Relaxed structures from a DFT study of Si on Se's site in MgZnSe2 (P-4m2)

They can include metastable forms and reference structures, such as a clean host or a free molecule. Learned potentials proposed many of the starting structures, and made any amorphous part.

A periodic cell (Mg24Se47SiZn24, charge -2), relaxed in r2SCAN+rVV10:
96
Lattice="0 8.1612 11.6317 8.1612 -12.2419 0 8.1612 12.2419 0" pbc="T T T"
Mg 8.153 -8.17 0.024
Mg 4.07 -4.074 0.001
Mg 12.234 -4.078 0.001
Mg 8.152 -4.038 0
Mg 4.021 0.039 0.025
Mg 12.271 0.034 0.024
Mg 16.308 0.007 0.024
Mg 4.031 4.046 0.015
Mg 12.275 4.047 0.016
Si 8.164 -10.204 1.416
Se 8.15 -6.04 1.518
Se 4.069 -2.035 1.525
Se 8.156 -2 1.527
Se 12.243 -2.039 1.526
Se 8.16 2.048 1.526
Se 4.064 6.119 1.518
Se 8.155 6.091 1.512
Se 12.242 6.123 1.517
Se 8.158 10.123 1.521
Se 4.101 2.045 1.564
Se 12.216 2.042 1.56
Zn 1.839 2.042 2.771
Zn 14.479 2.041 2.76
Zn 6.133 -6.134 2.922
Zn 10.169 -6.139 2.916
Zn 6.108 -2.022 2.908
Zn 10.205 -2.027 2.909
Zn 6.119 2.042 2.889
Zn 10.201 2.039 2.89
Zn 6.107 6.115 2.892
Zn 10.203 6.117 2.894
Zn 6.141 10.229 2.922
Zn 10.175 10.231 2.922
Se 6.11 -4.06 4.293
Se 10.194 -4.065 4.291
Se 2.074 -0.021 4.322
Se 6.127 0.008 4.305
Se 10.191 0.004 4.306
Se 14.247 -0.022 4.317
Se 2.064 4.107 4.308
Se 6.125 4.085 4.288
Se 10.179 4.084 4.287
Se 14.242 4.106 4.304
Se 6.111 8.148 4.285
Se 10.194 8.151 4.286
Mg 8.15 -8.167 5.754
Mg 8.151 -4.086 5.819
Mg 4.077 -0.02 5.829
Mg 8.158 -0.005 5.834
Mg 12.244 -0.02 5.825
Mg 4.073 4.101 5.799
Mg 8.152 4.107 5.816
Mg 12.231 4.1 5.798
Mg 4.073 8.169 5.812
Mg 8.152 8.177 5.806
Mg 12.23 8.171 5.814
Mg 8.159 12.231 5.763
Se 8.149 -6.142 7.324
Se 8.154 -2.048 7.35
Se 4.066 2.055 7.315
Se 8.157 2.063 7.328
Se 12.248 2.053 7.315
Se 4.102 6.127 7.331
Se 8.15 6.146 7.35
Se 12.199 6.126 7.331
Se 8.157 10.205 7.346
Se 8.157 14.273 7.318
Se 4.064 10.189 7.361
Se 12.251 10.188 7.365
Zn 6.098 2.055 8.699
Zn 10.215 2.053 8.7
Zn 2.042 6.113 8.692
Zn 10.19 6.149 8.738
Zn 14.257 6.11 8.693
Zn 6.11 6.151 8.737
Zn 6.115 10.202 8.723
Zn 10.2 10.203 8.724
Zn 6.122 14.271 8.703
Zn 10.192 14.273 8.703
Zn 6.129 -2.048 8.771
Zn 10.184 -2.049 8.763
Se 6.107 0.046 10.063
Se 10.201 0.042 10.06
Se 2.038 4.069 10.09
Se 6.112 4.099 10.099
Se 10.194 4.097 10.099
Se 14.268 4.066 10.09
Se 2.037 8.112 10.068
Se 14.26 8.11 10.071
Se 6.094 8.175 10.129
Se 10.203 8.175 10.128
Se 6.097 12.243 10.107
Se 10.212 12.245 10.108
Mg 8.148 8.189 11.63
Mg 8.154 12.224 11.612
Mg 8.153 16.292 11.618

A periodic cell (Mg24Se47SiZn24, atomic moments summing to 0.8 μB), relaxed in r2SCAN+rVV10:
96
Lattice="0 8.1612 11.6317 8.1612 -12.2419 0 8.1612 12.2419 0" pbc="T T T"
Mg 4.074 -4.076 0
Mg 8.162 -4.089 0.011
Mg 12.242 -4.085 0.002
Mg 4.093 0.005 0.008
Mg 8.153 0 0.002
Mg 12.209 -0.004 -0.001
Mg 4.1 4.08 0.006
Mg 8.161 8.173 0.008
Se 8.162 -6.134 1.547
Se 4.085 -2.04 1.53
Se 8.164 -2.043 1.531
Se 12.243 -2.043 1.524
Se 4.169 2.044 1.515
Se 8.159 2.044 1.524
Se 12.145 2.042 1.5
Se 4.078 6.12 1.528
Se 8.156 6.128 1.529
Se 12.236 6.125 1.525
Se 8.168 10.216 1.549
Si 8.17 -10.198 1.718
Zn 2.108 2.043 2.81
Zn 14.209 2.045 2.78
Zn 6.106 -6.133 2.921
Zn 10.212 -6.134 2.928
Zn 6.124 -2.036 2.914
Zn 10.205 -2.038 2.912
Zn 6.157 2.043 2.928
Zn 10.162 2.042 2.925
Zn 6.117 6.115 2.911
Zn 10.197 6.117 2.909
Zn 6.113 10.214 2.921
Zn 10.221 10.217 2.935
Se 6.116 -4.082 4.287
Se 10.199 -4.079 4.289
Se 2.07 0.018 4.289
Se 6.138 0.002 4.303
Se 10.197 0.001 4.298
Se 14.265 0.021 4.271
Se 2.061 4.07 4.288
Se 6.129 4.082 4.304
Se 10.19 4.082 4.298
Se 14.259 4.065 4.278
Se 6.119 8.16 4.284
Se 10.201 8.157 4.288
Mg 8.157 -8.164 5.778
Mg 8.157 -4.086 5.812
Mg 4.091 0.006 5.823
Mg 8.169 -0.007 5.833
Mg 12.247 0.004 5.811
Mg 4.083 4.09 5.824
Mg 8.161 4.088 5.833
Mg 12.237 4.079 5.814
Mg 4.08 8.163 5.812
Mg 8.158 8.167 5.813
Mg 12.238 8.159 5.817
Mg 8.162 12.263 5.774
Se 8.156 -6.129 7.335
Se 4.088 2.048 7.348
Se 12.238 2.041 7.343
Se 8.158 6.129 7.346
Se 12.24 6.118 7.345
Se 4.079 10.204 7.339
Se 8.157 10.222 7.318
Se 12.241 10.201 7.343
Se 8.156 14.293 7.32
Se 8.159 -2.053 7.35
Se 8.161 2.039 7.353
Se 4.081 6.131 7.352
Zn 6.116 -2.046 8.718
Zn 10.205 -2.041 8.717
Zn 6.12 2.041 8.732
Zn 10.206 2.039 8.727
Zn 2.034 6.121 8.719
Zn 6.123 6.124 8.729
Zn 10.197 6.117 8.724
Zn 14.281 6.114 8.718
Zn 6.126 10.21 8.71
Zn 10.19 10.209 8.709
Zn 6.127 14.29 8.708
Zn 10.19 14.295 8.703
Se 6.099 -0.011 10.11
Se 10.215 -0.007 10.11
Se 2.034 4.085 10.104
Se 6.123 4.08 10.113
Se 10.2 4.077 10.11
Se 14.285 4.082 10.108
Se 2.048 8.166 10.107
Se 6.119 8.169 10.096
Se 10.184 8.164 10.09
Se 14.262 8.16 10.107
Se 6.122 12.254 10.09
Se 10.183 12.257 10.084
Mg 8.155 0.042 11.592
Mg 8.153 12.248 11.63
Mg 12.206 12.247 11.629
Mg 8.152 20.364 11.596

A periodic cell (Mg24Se47SiZn24, charge +2), relaxed in r2SCAN+rVV10:
96
Lattice="0 8.1612 11.6317 8.1612 -12.2419 0 8.1612 12.2419 0" pbc="T T T"
Mg 12.239 -4.083 0.007
Mg 8.179 -4.045 0.027
Mg 4.063 4.085 0.019
Mg 8.153 4.111 0
Mg 12.2 4.158 0.005
Mg 0.291 -0.073 0.079
Se 4.075 -2.029 1.498
Se 8.162 -1.999 1.518
Se 12.219 -2.018 1.504
Se 3.994 1.954 1.504
Se 8.077 2.072 1.524
Se 12.109 2.093 1.494
Se 8.178 6.125 1.544
Se 12.229 6.17 1.533
Se 8.14 10.127 1.54
Se 8.213 -6.133 1.606
Se 4.084 6.123 1.556
Si 1.711 1.286 2.017
Zn 6.079 -6.052 2.887
Zn 6.112 -2.043 2.873
Zn 10.195 -1.864 2.886
Zn 10.074 2.145 2.937
Zn 6.149 6.139 2.922
Zn 10.197 6.16 2.935
Zn 6.075 10.146 2.865
Zn 10.196 10.082 2.875
Zn 10.286 -5.775 2.952
Zn 6.106 2.02 2.981
Zn 1.352 3.264 3.121
Zn 13.704 2.075 3.232
Se 2.012 0.04 4.08
Se 14.28 0.003 4.232
Se 6.139 -4.062 4.287
Se 10.223 -3.822 4.342
Se 6.112 -0.023 4.282
Se 10.196 0.121 4.302
Se 6.117 4.084 4.284
Se 10.233 4.145 4.33
Se 14.337 4.122 4.284
Se 6.132 8.167 4.301
Se 10.233 8.16 4.343
Se 2.006 4.741 4.742
Mg 8.166 -4.033 5.83
Mg 4.067 0.046 5.754
Mg 8.152 0.044 5.815
Mg 12.238 0.03 5.819
Mg 8.167 4.11 5.821
Mg 4.112 8.198 5.843
Mg 8.168 8.197 5.834
Mg 12.284 8.198 5.848
Mg 8.162 12.318 5.752
Mg 4.189 4.127 5.917
Mg 12.266 4.183 5.876
Mg 16.198 4.211 6.055
Se 8.161 -1.987 7.336
Se 4.053 2.038 7.327
Se 8.152 2.07 7.349
Se 12.261 2.087 7.318
Se 8.204 6.148 7.342
Se 4.132 10.253 7.332
Se 8.201 10.285 7.288
Se 12.265 10.267 7.324
Se 8.15 14.293 7.344
Se 4.168 6.174 7.386
Se 12.316 6.201 7.427
Se 8.112 -5.977 7.47
Zn 10.225 -2.05 8.643
Zn 6.145 -2.025 8.719
Zn 6.096 2.085 8.697
Zn 10.222 2.098 8.682
Zn 2.083 6.113 8.682
Zn 10.224 6.151 8.731
Zn 10.222 10.231 8.7
Zn 6.174 10.271 8.7
Zn 6.103 14.316 8.745
Zn 10.189 14.293 8.734
Zn 6.2 6.16 8.755
Zn 14.3 6.25 8.909
Se 2.14 8.167 10.007
Se 6.067 0.027 10.104
Se 10.255 -0.002 10.052
Se 2.048 4.094 10.083
Se 6.151 4.09 10.118
Se 10.204 4.092 10.113
Se 14.279 4.114 10.127
Se 6.224 8.225 10.072
Se 10.26 8.207 10.094
Se 6.103 12.278 10.129
Se 10.187 12.257 10.1
Se 14.438 8.311 10.283
Mg 8.181 0.425 11.32
Mg 4.165 8.116 11.524
Mg 4.086 4.102 11.601
Mg 8.224 8.198 11.625
Mg 12.287 8.183 11.628
Mg 8.17 16.287 11.611

A periodic cell (Mg24Se47SiZn24, charge +4), relaxed in r2SCAN+rVV10 with forces of up to 0.13 eV/Å left:
96
Lattice="0 8.1612 11.6317 8.1612 -12.2419 0 8.1612 12.2419 0" pbc="T T T"
Mg 4.119 -4.097 0.025
Mg 8.159 -4.096 0.037
Mg 12.279 -4.053 0.009
Mg 8.211 -0.045 0.015
Mg 12.232 -0.032 0.008
Mg 8.165 8.198 0.051
Se 3.715 2.018 1.302
Se 8.192 -2.058 1.548
Se 12.253 -2.035 1.547
Se 8.218 2.056 1.468
Se 12.219 2.055 1.476
Se 8.208 6.144 1.53
Se 12.237 6.122 1.541
Se 4.126 6.152 1.54
Se 8.183 -6.176 1.557
Se 4.117 -2.07 1.564
Se 8.188 10.269 1.574
Zn 6.091 -6.089 2.886
Zn 10.254 -6.064 2.877
Zn 6.177 -2.084 2.912
Zn 10.223 -2.036 2.926
Zn 10.21 2.079 2.917
Zn 10.217 6.126 2.938
Zn 6.196 6.176 2.878
Zn 10.245 10.147 2.91
Zn 6.107 10.183 2.91
Zn 6.627 2.048 3.212
Zn 13.772 2.056 3.255
Zn 2.428 2.044 3.389
Se 6.13 -4.095 4.293
Se 10.227 -4.082 4.291
Se 6.096 -0.009 4.284
Se 10.209 0.023 4.27
Se 6.098 4.113 4.27
Se 10.21 4.082 4.308
Se 14.317 4.117 4.297
Se 2.053 4.159 4.335
Se 6.165 8.167 4.288
Se 10.216 8.16 4.3
Se 6.156 12.238 4.298
Se 10.201 12.187 4.34
Mg 8.178 -4.1 5.773
Mg 8.181 -0.001 5.786
Mg 12.233 0.004 5.797
Mg 8.153 4.12 5.815
Mg 12.254 4.123 5.828
Mg 4.118 8.149 5.773
Mg 8.188 8.163 5.826
Mg 12.251 8.15 5.815
Mg 4.096 0.009 5.887
Mg 4.114 4.125 5.879
Mg 8.158 12.286 5.889
Mg 8.159 16.334 5.87
Se 8.124 -2.051 7.29
Se 8.134 2.04 7.328
Se 12.289 2.043 7.34
Se 4.173 10.197 7.291
Se 8.191 10.208 7.328
Se 12.242 10.188 7.328
Se 8.162 -6.084 7.374
Se 4.078 2.073 7.355
Se 8.188 6.128 7.353
Se 12.25 6.132 7.365
Se 4.124 6.173 7.39
Se 8.185 14.32 7.381
Zn 10.232 -2.102 8.398
Zn 10.207 2.512 8.414
Zn 2.058 5.825 8.558
Zn 6.091 -2.048 8.687
Zn 6.095 2.093 8.739
Zn 14.261 6.116 8.746
Zn 10.215 6.182 8.742
Zn 6.194 10.205 8.717
Zn 10.211 10.213 8.719
Zn 6.194 6.119 8.756
Zn 6.162 14.337 8.76
Zn 10.22 14.276 8.76
Se 6.07 -0.01 10.055
Se 6.144 4.091 10.132
Se 14.313 4.112 10.138
Se 6.197 8.181 10.097
Se 10.221 8.195 10.112
Se 14.257 8.194 10.094
Se 2.103 8.263 10.128
Se 6.174 12.25 10.072
Se 10.215 12.24 10.096
Se 10.252 -0.221 10.155
Se 2.054 4.072 10.169
Se 10.209 4.13 10.151
Mg 8.081 0.21 11.458
Mg 16.256 8.02 11.53
Mg 4.232 7.982 11.591
Si 1.728 10.165 11.629
Mg 8.195 12.301 11.614
Mg 12.223 12.29 11.625
Mg 4.224 12.383 11.605

A periodic cell (Mg24Se47SiZn24, charge -1, atomic moments summing to 0.4 μB), relaxed in r2SCAN+rVV10:
96
Lattice="0 8.1612 11.6317 8.1612 -12.2419 0 8.1612 12.2419 0" pbc="T T T"
Mg 4.073 -4.07 0.012
Mg 8.154 -4.135 0.04
Mg 12.237 -4.074 0.012
Mg 4.055 0.038 0.04
Mg 8.15 0.001 0.023
Mg 12.241 0.031 0.035
Mg 4.064 4.057 0.03
Mg 8.155 4.092 0.004
Mg 12.246 4.054 0.027
Mg 8.154 8.235 0.024
Se 8.152 -6.226 1.495
Se 8.158 -2.056 1.532
Se 4.071 -2.028 1.538
Se 12.245 -2.032 1.537
Se 8.159 2.051 1.531
Se 4.069 6.121 1.53
Se 12.244 6.122 1.525
Se 8.156 6.151 1.51
Se 8.157 10.315 1.501
Si 8.161 -10.195 1.645
Se 12.219 2.045 1.572
Se 4.099 2.05 1.578
Zn 6.131 -6.159 2.916
Zn 10.174 -6.162 2.91
Zn 6.114 -2.036 2.918
Zn 10.203 -2.039 2.917
Zn 1.949 2.048 2.89
Zn 6.126 2.046 2.906
Zn 10.194 2.044 2.905
Zn 14.37 2.046 2.887
Zn 6.117 6.129 2.902
Zn 10.198 6.127 2.898
Zn 6.139 10.252 2.922
Zn 10.178 10.252 2.921
Se 6.116 -4.089 4.283
Se 10.193 -4.091 4.28
Se 2.075 -0.009 4.348
Se 6.129 0.004 4.303
Se 10.191 0.001 4.302
Se 14.244 -0.011 4.349
Se 2.075 4.108 4.348
Se 6.128 4.094 4.295
Se 10.179 4.092 4.293
Se 14.234 4.104 4.345
Se 6.125 8.173 4.276
Se 10.183 8.171 4.273
Mg 8.153 -8.162 5.797
Mg 8.154 -4.087 5.811
Mg 4.095 -0.002 5.844
Mg 8.16 0.001 5.832
Mg 12.224 -0.003 5.842
Mg 4.097 4.103 5.836
Mg 8.154 4.104 5.831
Mg 12.209 4.098 5.834
Mg 4.08 8.162 5.798
Mg 8.154 8.178 5.817
Mg 12.225 8.161 5.798
Mg 8.159 12.244 5.804
Se 8.154 -6.122 7.341
Se 8.157 -2.048 7.343
Se 8.159 2.053 7.348
Se 4.086 10.188 7.344
Se 12.224 10.186 7.343
Se 8.158 14.284 7.348
Se 4.072 2.055 7.351
Se 12.243 2.052 7.352
Se 4.1 6.141 7.354
Se 8.15 6.143 7.361
Se 12.204 6.137 7.352
Se 8.155 10.207 7.357
Zn 6.1 -2.051 8.714
Zn 10.211 -2.047 8.717
Zn 6.109 2.055 8.724
Zn 10.208 2.053 8.727
Zn 2.042 6.121 8.71
Zn 14.264 6.114 8.704
Zn 6.119 10.2 8.739
Zn 10.191 10.202 8.739
Zn 6.126 14.283 8.736
Zn 10.19 14.286 8.737
Zn 6.118 6.141 8.758
Zn 10.183 6.136 8.755
Se 6.078 0.006 10.065
Se 10.231 0.007 10.069
Se 2.032 4.092 10.117
Se 6.123 4.087 10.125
Se 10.188 4.085 10.127
Se 14.278 4.09 10.115
Se 14.233 8.147 10.074
Se 2.065 8.152 10.078
Se 6.106 8.173 10.14
Se 10.193 8.171 10.135
Se 6.107 12.245 10.118
Se 10.203 12.246 10.118
Mg 8.145 -3.926 11.537
Mg 8.152 -0.15 11.531

A periodic cell (Mg24Se47SiZn24, charge +1, atomic moments summing to 0.4 μB), relaxed in r2SCAN+rVV10:
96
Lattice="0 8.1612 11.6317 8.1612 -12.2419 0 8.1612 12.2419 0" pbc="T T T"
Mg 8.164 -8.314 0.009
Mg 4.113 -4.061 0.044
Mg 12.245 -4.066 0.039
Mg 4.128 0.006 0.028
Mg 8.172 -0.036 0.015
Mg 12.214 -0.001 0.009
Mg 4.106 4.063 0.03
Mg 8.167 4.099 0.017
Mg 12.233 4.067 0.012
Mg 8.183 -4.164 0.06
Se 8.172 -6.282 1.54
Se 8.186 -2.085 1.543
Se 12.26 -2.017 1.548
Se 4.17 2.027 1.55
Se 8.181 2.035 1.51
Se 12.191 2.026 1.523
Se 4.09 6.12 1.529
Se 12.266 6.115 1.527
Se 8.172 6.197 1.519
Se 4.11 -2.017 1.566
Se 8.188 11.001 1.731
Si 0.028 1.292 1.874
Zn 14.247 1.929 2.831
Zn 6.127 -6.176 2.939
Zn 10.222 -6.175 2.93
Zn 10.213 -2.051 2.934
Zn 6.166 -2.049 2.943
Zn 2.113 1.92 2.863
Zn 6.189 2.041 2.932
Zn 10.184 2.037 2.916
Zn 6.117 6.145 2.91
Zn 10.231 6.139 2.898
Zn 10.329 10.345 3.04
Zn 6.046 10.359 3.012
Se 14.293 3.99 4.244
Se 6.17 8.227 4.235
Se 10.175 8.211 4.24
Se 6.132 -4.114 4.286
Se 10.221 -4.113 4.28
Se 6.168 -0.002 4.313
Se 10.211 -0.004 4.304
Se 2.06 3.999 4.252
Se 6.162 4.1 4.285
Se 10.193 4.092 4.275
Se 2.144 0.039 4.496
Se 14.227 0.046 4.476
Mg 8.179 -4.095 5.795
Mg 8.192 0.002 5.835
Mg 0.011 4.039 5.762
Mg 4.104 4.036 5.787
Mg 12.248 4.022 5.771
Mg 8.181 4.066 5.841
Mg 4.123 8.168 5.773
Mg 8.169 8.17 5.821
Mg 12.224 8.156 5.773
Mg 4.208 0.031 5.929
Mg 12.169 0.028 5.919
Mg 8.179 12.259 5.908
Se 8.177 -6.153 7.292
Se 8.171 -2.059 7.328
Se 4.142 6.102 7.279
Se 8.177 6.119 7.34
Se 12.207 6.086 7.265
Se 4.116 10.183 7.336
Se 12.221 10.176 7.33
Se 8.186 2.025 7.39
Se 4.133 2.071 7.425
Se 12.224 2.07 7.419
Se 8.171 10.188 7.37
Se 8.176 14.323 7.396
Zn 6.1 -2.035 8.65
Zn 2.094 6.098 8.607
Zn 14.252 6.086 8.588
Zn 10.236 -2.026 8.661
Zn 6.145 6.11 8.731
Zn 10.211 6.103 8.721
Zn 6.139 10.198 8.748
Zn 10.202 10.191 8.749
Zn 6.173 2.039 8.8
Zn 10.196 2.037 8.808
Zn 6.129 14.287 8.752
Zn 10.223 14.284 8.754
Se 2.19 8.144 9.984
Se 14.146 8.131 9.965
Se 6.135 -0.072 10.139
Se 2.088 4.139 10.114
Se 14.266 4.144 10.112
Se 6.142 8.147 10.11
Se 10.199 8.137 10.105
Se 6.13 12.25 10.122
Se 10.204 12.243 10.119
Se 10.206 -0.065 10.152
Se 6.156 4.085 10.154
Se 10.208 4.087 10.152
Mg 8.161 -4.142 11.092
Mg 8.175 16.269 11.515

A periodic cell (Mg24Se47SiZn24, charge +3, atomic moments summing to 0.5 μB), relaxed in r2SCAN+rVV10:
96
Lattice="0 8.1612 11.6317 8.1612 -12.2419 0 8.1612 12.2419 0" pbc="T T T"
Mg 4.091 -4.059 0.003
Mg 8.214 -4.082 0.021
Mg 12.245 -4.083 0.014
Mg 8.191 -0.026 0.012
Mg 4.036 4.098 0.039
Mg 8.137 4.094 0.025
Mg 12.173 4.145 0.016
Mg 8.168 8.152 0.022
Se 8.171 -2.074 1.547
Se 4.072 -2.024 1.534
Se 12.212 -2.036 1.52
Se 8.051 2.035 1.524
Se 12.065 2.064 1.483
Se 12.226 6.151 1.549
Se 8.256 -6.315 1.645
Se 3.894 2.027 1.628
Se 4.128 6.127 1.557
Se 8.191 6.126 1.552
Se 8.131 10.195 1.565
Si 1.681 1.528 2.263
Zn 8.653 -8.641 2.891
Zn 6.065 -6.071 2.884
Zn 6.116 -2.074 2.887
Zn 10.203 -1.936 2.92
Zn 10.041 2.104 2.94
Zn 6.177 6.13 2.931
Zn 6.057 10.113 2.884
Zn 10.196 10.12 2.88
Zn 6.144 2.019 3.045
Zn 10.193 6.165 2.951
Zn 10.407 -5.916 3.051
Zn 13.635 1.952 3.217
Se 1.961 0.107 4.133
Se 14.494 4.002 4.184
Se 6.138 -4.104 4.295
Se 14.254 -0.057 4.28
Se 6.093 -0.047 4.295
Se 10.178 0.076 4.306
Se 6.151 4.088 4.311
Se 10.27 4.122 4.322
Se 6.136 8.147 4.319
Se 10.206 8.185 4.343
Se 10.225 -3.922 4.355
Se 2.061 4.378 4.546
Mg 8.166 -4.06 5.844
Mg 8.137 0.019 5.83
Mg 4.062 0.055 5.79
Mg 8.207 4.104 5.842
Mg 12.26 8.174 5.843
Mg 8.112 12.307 5.829
Mg 12.203 -0.03 5.852
Mg 4.199 4.094 5.922
Mg 12.295 4.126 5.867
Mg 4.118 8.16 5.867
Mg 8.16 8.182 5.862
Mg 8.192 16.414 6.083
Se 12.309 2.055 7.314
Se 12.207 10.244 7.313
Se 8.169 10.258 7.327
Se 8.134 -2.017 7.351
Se 4.04 2.036 7.363
Se 8.15 2.054 7.356
Se 4.125 6.136 7.412
Se 8.181 6.133 7.368
Se 12.291 6.151 7.391
Se 4.117 10.199 7.369
Se 8.147 14.28 7.406
Se 8.134 -6.01 7.48
Zn 10.247 2.085 8.638
Zn 10.199 -2.071 8.651
Zn 6.088 -2.048 8.692
Zn 6.087 2.068 8.703
Zn 10.208 6.124 8.743
Zn 10.19 10.213 8.727
Zn 2.076 6.115 8.758
Zn 6.172 6.123 8.777
Zn 6.153 10.229 8.753
Zn 6.111 14.283 8.807
Zn 10.187 14.287 8.786
Zn 14.271 6.178 8.86
Se 10.28 -0.003 10.016
Se 6.011 -0.005 10.083
Se 2.045 4.09 10.139
Se 10.22 4.053 10.11
Se 2.098 8.193 10.103
Se 6.164 8.186 10.127
Se 10.215 8.172 10.099
Se 10.162 12.237 10.125
Se 6.162 4.05 10.155
Se 14.286 4.096 10.156
Se 14.334 8.265 10.224
Se 6.085 12.239 10.17
Mg 8.162 0.456 11.166
Mg 0.125 8.062 11.624
Mg 12.23 8.147 11.629
Mg 4.127 8.159 11.622

A periodic cell (Mg12Se23SiZn12, charge +2), relaxed in r2SCAN+rVV10:
48
Lattice="-4.0806 -8.1612 -5.8158 4.0806 -8.1612 5.8158 -8.1612 4.0806 5.8158" pbc="T T T"
Si -4.776 -6.052 -2.635
Zn -2.238 -6.117 -2.509
Se -5.918 -7.973 -1.627
Se -2.067 -12.297 -1.513
Se -5.924 -4.197 -1.499
Se -1.948 -8.267 -1.369
Se -1.904 -3.981 -1.335
Mg -8.058 -8.078 -0.069
Mg -3.998 -8.224 0.107
Mg 0.086 -8.207 0.128
Mg -8.098 -4.106 0.096
Mg -3.949 -3.991 0.173
Se -4.08 -10.312 1.521
Se -4.084 -6.132 1.521
Zn -2.367 -14.119 1.616
Se 0.042 -10.306 1.629
Se -8.11 -6.152 1.569
Se 0.014 -6.156 1.607
Se 0.066 -1.971 1.603
Se -4.209 -1.909 1.574
Se -8.411 -2.078 1.652
Zn -2.088 -1.917 2.792
Zn -2.055 -10.298 2.883
Zn -6.125 -10.208 2.861
Zn -2.079 -6.156 2.911
Zn -6.069 -6.124 2.949
Zn 2.089 -10.216 2.979
Zn -10.114 -6.113 2.958
Zn -6.298 -2.041 2.956
Se -2.171 -3.979 4.108
Se -2.186 -8.265 4.218
Se -5.975 -12.241 4.255
Se -6.073 -8.212 4.286
Se 2.051 -8.107 4.307
Se -6.144 -4.089 4.307
Se -6.071 0.02 4.309
Mg -8.07 3.696 5.517
Mg -0.124 -8.267 5.63
Mg -8.138 -7.883 5.595
Mg -0.174 -3.952 5.585
Mg -4.084 -4.065 5.781
Mg -4.109 -8.223 5.919
Mg -8.015 -0.014 5.961
Se -0.501 -6.101 6.907
Se -4.139 -6.098 7.337
Se -4.029 -1.994 7.267
Zn -6.047 -2.036 8.656
Zn -2.143 -6.141 8.752

A periodic cell (Mg12Se23SiZn12, charge +2), relaxed in r2SCAN+rVV10:
48
Lattice="-4.0806 -8.1612 -5.8158 4.0806 -8.1612 5.8158 -8.1612 4.0806 5.8158" pbc="T T T"
Si -4.343 -7.167 -3.343
Zn -2.131 -6.364 -2.697
Se -2.1 -12.243 -1.632
Se -6.135 -4.163 -1.595
Se -5.863 -8.081 -1.537
Se -2.047 -4.137 -1.515
Se -1.771 -8.299 -1.218
Mg -8.071 -8.025 -0.03
Mg -4.107 -4.082 -0.018
Mg -8.126 -4.029 0.019
Mg -3.894 -8.179 0.145
Se -4.071 -10.242 1.543
Se -8.114 -6.063 1.539
Se -4.082 -6.085 1.532
Se -4.134 -2.005 1.484
Se -0.025 -10.352 1.617
Se 0.002 -6.074 1.565
Se -8.29 -2.053 1.621
Se 0.027 -1.35 1.74
Zn -2.253 -14.075 2.475
Zn -6.121 -10.147 2.837
Zn -6.079 -6.084 2.937
Zn -2.08 -6.127 2.912
Zn -6.174 -2.04 2.888
Zn -2.166 -1.984 2.901
Zn -2.095 -10.228 2.966
Zn -10.049 -6.017 2.998
Se 1.903 -8.154 4.119
Se -6.049 -12.17 4.236
Se -2.026 -4.023 4.179
Se -6.02 0.069 4.245
Se -6.095 -8.165 4.28
Se -2.122 -8.171 4.276
Se -6.066 -4.048 4.307
Mg -8.205 -7.846 5.527
Mg -8.097 -0.286 5.584
Mg -0.064 -8.164 5.742
Mg -0.041 -3.991 5.721
Mg -4.006 -4.05 5.766
Mg -4.106 -8.188 5.888
Mg -7.906 -4.146 6.054
Se -0.22 -6.069 7.157
Se -4.023 -1.966 7.236
Se -4.119 -6.081 7.321
Zn -6.048 -2.001 8.594
Zn -6.118 -6.228 8.689
Zn -2.108 -6.053 8.691
Mg -4.146 -4.339 11.116

A periodic cell (Mg12Se23SiZn12, charge +2), relaxed in r2SCAN+rVV10:
48
Lattice="-4.0806 -8.1612 -5.8158 4.0806 -8.1612 5.8158 -8.1612 4.0806 5.8158" pbc="T T T"
Zn -6.353 -6.216 -3.411
Zn -2.124 -5.828 -2.66
Se -2.16 -12.203 -1.683
Se -6.072 -8.007 -1.7
Se -2.036 -8.063 -1.525
Se -5.878 -4.11 -1.516
Se -1.786 -3.885 -1.18
Mg -8.061 -8.125 -0.097
Mg -4.101 -8.141 -0.071
Mg -8.124 -4.09 0.089
Mg -3.918 -4.023 0.179
Se -4.06 -10.222 1.431
Se -8.111 -6.151 1.522
Se -4.074 -6.161 1.511
Se 0.004 -6.263 1.596
Se -8.306 -2.038 1.614
Se -4.188 -1.989 1.617
Se 0.013 -1.942 1.622
Se 0.052 -10.772 1.722
Si -0.262 -13.142 2.498
Zn -6.087 -10.225 2.812
Zn -2.156 -10.219 2.929
Zn -6.077 -6.147 2.899
Zn -2.078 -6.141 2.917
Zn -10.141 -5.98 2.876
Zn -2.116 -1.983 2.918
Zn -6.25 -2.061 2.979
Se -5.982 -12.237 4.249
Se -6.03 -8.231 4.25
Se -2.086 -4.061 4.219
Se -2.084 -8.208 4.262
Se 2.016 -8.1 4.278
Se -6.135 -4.147 4.318
Se -6.103 -0.017 4.346
Mg -8.218 -8.033 5.377
Mg -8.104 3.675 5.498
Mg -0.057 -4.081 5.723
Mg -0.056 -8.26 5.766
Mg -8.175 -4.073 5.763
Mg -4.073 -4.083 5.801
Mg -4.064 -8.196 5.885
Mg -7.924 -0.017 6.1
Se -0.28 -6.152 7.157
Se -4.109 -6.111 7.348
Se -4.029 -2.011 7.267
Zn -6.048 -2.037 8.635
Zn -2.122 -6.181 8.771
Zn -5.99 -6.142 8.865
